V4PdSi5 [P4/mmm] was studied in PET-MAD-S 1.6 (machine-learned potential), where its lowest optical phonon at the zone centre (negative if imaginary) equals -28.31 cm⁻¹.